DFT results

gas-phase dissociation Ta(NtBu)(NEtMe)3⁻ → Ta(NtBu)(NEtMe)2⁻ + NEtMe by ωB97M-V//ωB97X-D3(BJ) (remark: not checked against measurements; the ion is at best metastable) => dissociation energy D_0 3.15 eV
C₉₆H₅₄ model of a-C:H at 36 at% H, one He atom, at one cell's bottleneck, in a ring of 26 C atoms, centred 1.47 Å from the nearest atom of the undisturbed glass, closest contact He to H 1.81 Å by PBE0-D3(BJ) on r2SCAN+rVV10 geometries (remark: not checked against measurements; the glass is a bond-switching model) => gas permeation barrier, taken as the maximum insertion energy along the easiest path through the glass with respect to the free gas 0.51 eV, percolation barrier for diffusion through the glass, measured from the deepest site 0.55 eV
hydroxylated (-111) surface of monoclinic ZrO₂, with 4.5 bridging OH groups per nm², bis(ethylbenzene)molybdenum adsorbed, 1.33 nm² cell by transition-state theory on r2SCAN+rVV10 (remark: not checked against measurements) => Arrhenius activation energy of molecular desorption at 250 °C 1.08 eV, log10 of the pre-exponential factor for molecular desorption in s⁻¹ at 250 °C 18.6, log10 of the rate constant for non-dissociative desorption in s⁻¹ at 150 °C 5.7, log10 of the rate constant for non-dissociative desorption in s⁻¹ at 250 °C 8.2, log10 of the rate constant for non-dissociative desorption in s⁻¹ at 350 °C 9.8, log10 of the rate constant for non-dissociative desorption in s⁻¹ at 450 °C 11.0
dissociation of adsorbed BH₃ into adsorbed BH₂ and H on F-precovered Mo(110) (7.1 F atoms per nm²), 1.12 nm² cell by harmonic transition-state theory on rev-vdW-DF2 (remark: this method missed its lab check on clean surfaces' barriers; the layer rearranges into a higher form than its reference, and a lower one may exist; any barrier to entering the layer is left out) => base-10 logarithm of the reaction probability per incident gas molecule at 300 °C, if not blocked by the layer 0.0
MoS⁺ + S + 2e⁻ channel in electron ionization of gaseous MoS₂ by B2GP-PLYP-D3(BJ)//ωB97X-D3(BJ) (remark: not checked against measurements; spin-contaminated) => thermochemical reaction threshold ΔE(0 K) 12.32 eV
process e⁻ + TaF₅(AsH₃) → TaF₄(AsH₃)⁻ + F (DEA, gas phase, product anion as loosely associated fragments) by B2GP-PLYP-D3(BJ)//ωB97X-D3(BJ) (remark: not checked against measurements) => thermochemical reaction threshold ΔE(0 K) 4.51 eV
amorphous InGaZnO4, O atom (bonded to 2 In and 1 Zn; 3.62 Å from the defect) at an O vacancy (charge 0; the missing O was bonded to 3 In and 1 Ga; nearest metals Ga at 1.8 Å, In at 2.0 Å, In at 2.3 Å, In at 2.6 Å and Ga at 3.6 Å) by r²SCAN (remark: not checked against measurements; a learned potential made the glass; it may ionize in a larger cell; with the core hole its sign may differ) => O 1s BE shift (initial state only) vs. mean O BE of the defect-free film -0.39 eV, initial-state O 1s core-level binding energy shift relative to the same atom in the defect-free structure 0.02 eV
dipolar dissociation (DD) channel e⁻ + CH₂CN → H⁻ + [CHCN]⁺ + e⁻ (gas phase), parent molecule: cyanomethyl radical by r2SCAN-D4//ωB97X-D3(BJ) (remark: not checked against measurements) => thermochemical reaction threshold ΔE(0 K) 14.32 eV
Al(CH3)2Cp adsorbed on Al/Sc-terminated Al3Sc(111) by optB88-vdW//rev-vdW-DF2 (remark: the same calculation in rev-vdW-DF2 missed its lab check) => formation energy (against Al(CH3)2Cp(g)) -1.41 eV, formation energy relative to Al(s), CH₄(g) and H₂(g) 5.43 eV
bixbyite In2O3 (Ia-3), Y on In's site, in its lowest form at each charge by HSE06 (remark: not checked against measurements) => lowest principal value of the force dipole tensor at defect charge q = 0 (positive when it dilates the crystal) 3.5 eV, middle principal value of the elastic dipole tensor Pij at q = 0 (positive = expands the crystal) 5.2 eV, elastic dipole tensor, max. principal value (q = 0, > 0 for expansion) 6.1 eV
SiHN(C(CH3)(NCH3))(CH3) adsorbed on Ru/Si-terminated CsCl-type RuSi(110) by RPBE//rev-vdW-DF2 (remark: the same calculation in rev-vdW-DF2 missed its lab check) => energy of formation from CH₄(g), NH₃(g), SiH₄(g) and H₂(g) 4.68 eV
dipolar dissociation (DD) channel e⁻ + CoI₃ → I⁻ + [CoI₂]⁺ + e⁻ (gas phase) by ωB97M-V//ωB97X-D3(BJ) (remark: not checked against measurements; a ground state's spin is unsure) => thermochemical reaction threshold ΔE(0 K) 7.27 eV
bare α-Al2O3(0001), Zr atom (in C6H18N3Zr; bonded to 3 N, and to 3 O of the surface) of reacted ZrCp(NMe2)3 (split into C6H18N3Zr (on Al and O) and C5H5 (on Al)), coverage 0.73 per nm² by r2SCAN on r2SCAN+rVV10 geometries (remark: other products may be lower; less sure, as electrons probably drifted into a level that the hole pulls down) => q_Bader(Zr) with the core hole (hole charge included) 2.41 e, adsorbate's uptake of Bader electrons in response to core ionisation (overstates the charge transfer) 0.34
the gas-phase reaction PCl2(NHMe) → PCl2 + NHMe by a collision-limit estimate on r2SCAN-D4//PBE0-D3(BJ) (remark: not checked against measurements) => upper-bound log10 k(p→∞) at 200 °C, with k in s⁻¹ -13.8, upper-bound log10 k(p→∞) at 300 °C, with k in s⁻¹ -8.1, upper-bound log10 k(p→∞) at 400 °C, with k in s⁻¹ -4.1
homoepitaxial Al adatom on fcc Al(100), ideal cut by PBEsol + transition-state theory with r2SCAN vibrations (remark: the same calculation in r2SCAN missed its lab check) => log10 of the surface-defect hopping diffusivity in cm²/s at 300 °C -5.5, log10 of the surface diffusivity δD_s in cm³/s at 100 °C -21.2, log10 of the surface diffusivity δD_s in cm³/s at 300 °C -17.5, log10 of the surface diffusivity δD_s in cm³/s at 400 °C -16.4
the gas-phase ion-pair formation e⁻ + GeMe(vinyl) → GeMe⁺ + C2H3⁻ + e⁻ by CCSD(T)//ωB97X-D3(BJ) (remark: not checked against measurements) => thermochemical reaction threshold ΔE(0 K) 9.55 eV
atomic Al adsorbed on Al-terminated θ-CuAl2(001) precovered with 10.9 Al per nm², 1.46 nm² cell by optB88-vdW//rev-vdW-DF2 (remark: the same calculation in rev-vdW-DF2 missed its lab check on clean surfaces; an adsorbed state may be short-lived) => formation energy relative to Al(s) -0.08 eV, weakening of adsorption relative to the clean surface (positive if weaker) -0.08 eV
wurtzite Al₀.₆₇Sc₀.₃₃N doped with Be on 18.8% of cation sites and charge-compensated by vacancies on 6.25% of the N sites, stress-free, one quasi-random Al23Sc16Be9N45 cell by r²SCAN => ε⊥(0) relative to c at fixed strain 9.78, c-axis static dielectric constant, strain-clamped 15.75
gas-phase dissociation ZrCl3(OPh)⁻ → ZrCl3⁻ + OPh by ωB97M-V//ωB97X-D3(BJ) (remark: not checked against measurements; a ground state's spin is unsure) => dissociation energy D_0 4.13 eV
gas-phase ion-pair formation e⁻ + SiF3(hfac) → SiF3⁺ + hfac⁻ + e⁻, hfac: hexafluoroacetylacetonato by ωB97M-V//ωB97X-D3(BJ) (remark: not checked against measurements) => thermochemical reaction threshold ΔE(0 K) 9.71 eV
Si₃₆O₇₅H₆ model of amorphous SiO₂ with a 1:6 OH-to-Si ratio, one N2 molecule, at one cell's bottleneck, centred 2.33 Å from the nearest atom of the undisturbed glass, closest contact N to O 2.66 Å by rev-vdW-DF2 on r2SCAN+rVV10 geometries (remark: not checked against measurements; the glass is a bond-switching model) => gas permeation barrier, taken as the maximum insertion energy along the easiest path through the glass with respect to the free gas 0.45 eV, percolation barrier for diffusion through the glass, measured from the deepest site 0.74 eV
bare Cu(111), reaction Ru(tmm)(CO)3 → Ru(tmm)(CO)2* + CO* (Ru(tmm)(CO)3 = tricarbonyl(trimethylenemethane)ruthenium) at a full inhibitor layer of methanesulfonic acid (bound by MeSO3H → CH3SO3* + ½ H2; 5.4 per nm²), less one molecule per cell,, 1.48 nm² cell, gas at 10 Pa by transition-state theory on rev-vdW-DF2//r2SCAN+rVV10 (remark: not checked against measurements; from a constrained structure, not a true saddle; the inhibitors move aside, over an unknown barrier; the reference layer relaxed to a lower form; with estimated vibrations) => log10 of the surface reaction rate constant relative to the adsorbed state, k in s⁻¹, T = 250 °C -7.8
amorphous InGaO_x (In/Ga = 1/1), O atom (bonded to 2 In and 2 Ga; to 1 In and 2 Ga without the defect; 2.94 Å from the defect) at an O vacancy holding one H (charge +1; as H on metal; the missing O was bonded to 3 In; nearest metals In at 2.0 Å, In at 2.2 Å, In at 2.5 Å, Ga at 3.4 Å and In at 3.4 Å) by LAK on r2SCAN geometries (remark: such values missed their lab check; a learned potential made the glass) => ¹⁷O quadrupolar coupling constant C_Q -2.51 MHz
a-InGaZnO (In:Ga:Zn = 2:2:1), O atom (bonded to 1 In, 1 Ga and 1 Zn at 1.83 to 2.10 Å), defect-free, quenched sample 2 by HSE06 on r2SCAN geometries (remark: such values missed their lab check; a learned potential made the glass) => ¹⁷O quadrupolar coupling constant C_Q 3.79 MHz
o-HfO₂ (Pca2₁), boron interstitial, in the lowest form on its migration path by r²SCAN (remark: a rival form or path lies close; not checked against measurements) => defect relaxation volume in charge state -1 at EF = E_VBM 6.8 Å3, relaxation volume in charge state -1 with the Fermi level at the conduction band minimum 5.1 Å3
bare TiN(100), reaction Mo(cht)(CO)3 → Mo(cht)(CO)2* + CO* (Mo(cht)(CO)3 = tricarbonyl(cycloheptatriene)molybdenum), 1.16 nm² cell by optB88-vdW//r2SCAN+rVV10 (remark: not checked against measurements) => reaction energy with the products still adsorbed and the surface annealed, referenced to the separated reactants -2.36 eV
cleavage of the Ir(O)H₂–O bond in gas-phase IrO₂H₂ by ωB97M-V//ωB97X-D3(BJ) (remark: not checked against measurements) => BDE(0 K) 4.55 eV
H atom transfer from adsorbed NH₂ to the Si-terminated TaSi₂(10-12) surface, leaving NH* by r2SCAN+rVV10//rev-vdW-DF2 (remark: not checked against measurements; the surface itself rearranges) => energy change of the surface reaction, each species adsorbed on its own -0.23 eV
non-crystalline SiO₂ with 4.1 surface OH groups per square nanometer, RuO4 adsorbed on a full inhibitor layer of HCOOH (bound by HCOOH + OH* → CHO2* + H2O; 4.1 per nm²), 1.45 nm² cell, gas at 10 Pa by transition-state theory on rev-vdW-DF2//r2SCAN+rVV10 (remark: not checked against measurements; one patch of a glass that a learned potential made; the slab has a lower form; with estimated vibrations) => log10 θeq of the intact molecule at 250 °C, neglecting reactions -7.5
H interstitial in an amorphous Ga-Zn mixed oxide (Ga:Zn = 1:2 by moles of metal) by r²SCAN (remark: a learned potential made the glass; not checked against measurements; the RPA puts such levels lower in energy) => standard deviation σ over samples of the transition energy level ε(+1/-1), based on the energetically preferred site of each charge state, with q = -1 limited to hydride geometries 0.22 eV, standard deviation among samples of the (+1/-1) adiabatic transition level, each charge's most stable site 0.20 eV
reaction Mo((CH3)3CN)2(N(CH3)2)2* → Mo((CH3)3CN)2(N(CH3)2)* + N(CH3)2* on Mo/N-terminated β-Mo2N(001) by rev-vdW-DF2 (remark: the program warned about an electronic state) => Mo-N bond length in the transition state (breaking bond) 3.65 Å, ν‡ (magnitude of the imaginary frequency, fixed slab) 129 1/cm, q_ads(TS), net Bader charge -1.52 e, ZPE(TS) − ZPE(reactant state) -0.08 eV
Si₃N₄, recoiling Si atom, β-Si3N4 structure, bonded to 4 N, 182-atom cell at 0 K, kicked about 3° off [-1010], 55° from pointing at a bonded neighbour, on a line that passes 0.9 Å from the N atom 3.2 Å ahead by r2SCAN molecular dynamics => maximum excursion d_max of the primary knock-on atom (PKA) following a recoil of 35.7 eV 2.56 Å, maximum excursion d_max of the primary knock-on atom (PKA) following a recoil of 42.8 eV 2.80 Å, maximum excursion d_max of the primary knock-on atom (PKA) following a recoil of 51.4 eV 3.28 Å, maximum excursion d_max of the primary knock-on atom (PKA) following a recoil of 61.6 eV 4.24 Å, maximum excursion d_max of the primary knock-on atom (PKA) following a recoil of 67.5 eV 4.66 Å, maximum excursion d_max of the primary knock-on atom (PKA) following a recoil of 74 eV 5.61 Å